formula	symmetry	system	method	computed widest gap near the Fermi level [eV]	computed gap between filled and empty levels [eV]	net spin moment of the cell [μB]	largest spin moment on one atom [μB]
ScAl₃O₆	Cm, no. 8	neutral Al vacancy defect (Vac_Al) (site 2 of 3), 30-atom cell	HSE03	4.181	0.574	3	0.760